CaCdO₂ (No. 123) by HSE → average DOS within approximately ±0.4 eV of the Fermi level 0.034 states/eV per atom
Nb2FeB2 (P4/mbm) by r²SCAN → average DOS within approximately ±0.4 eV of the Fermi level 0.385 states/eV per atom, spin polarisation in the vicinity of the Fermi level 16.13 %, maximum atom-resolved spin moment 2.149 Bohr magnetons
quaternary Heusler CrFeCoGa (F-43m) by r²SCAN-L (remark: doubtful) → average DOS within approximately ±0.4 eV of the Fermi level 0.651 states/eV per atom, spin polarisation in the vicinity of the Fermi level 64.27 %, maximum atom-resolved spin moment 2.215 Bohr magnetons
Rb₂Pt₃S₄ (No. 69) by SevenNet-0 (machine-learned potential) → heat of formation -0.7 eV per atom
Zr5TiPt4Ni2 (Pm) by GGA-PBEsol → heat of formation -0.9 eV per atom
Li₂PdSb (No. 216), neutral antisite palladium on the lithium sublattice (next to 4 Li and 4 Pd), 32-atom supercell by r²SCAN → average outward displacement of the defect's nearest neighbors 0.009 angstrom, maximum atomic displacement in the host lattice 0.055 angstrom
W₃Se₂Te₄ (No. 187), bromine substitutional on selenium, site fraction 1/8 by r²SCAN+rVV10 (remark: doubtful) → net spin magnetisation per cell 0.125 Bohr magnetons, maximum atom-resolved spin moment 0.043 Bohr magnetons
VWGe₄(110) surface (No. 123), 9.3 Å thick film by PBEsol+DMFT → largest persistent d-electron local moment in the paramagnet 1.829 Bohr magnetons, largest equal-time local magnetic moment of any d shell 2.570 Bohr magnetons
Cs5F4Cl (C2/m) by HSE → atomic volume 31 Å³/atom
B2 PdCu (Pm-3m), Be substituting for Cu, 1 in 16 by r²SCAN → lattice constant a 2.974 angstrom, ⟨d⟩ from the doped site to its 8 NNs 2.494 angstrom, atomic volume change ΔΩ/Ω_0 -0.897 %
CaAuZn₃(110) surface (No. 63), 20.5 Å thick film by DFT-LDA → work function φ 3.6 eV
Mg₂YPd₅ (No. 139), lead substitutional on magnesium, site fraction 1/8 by r²SCAN → lattice constant a 4.201 angstrom, c 15.14 angstrom, ⟨d⟩ from the doped site to its 12 NNs 2.861 angstrom, atomic volume change ΔΩ/Ω_0 1.556 %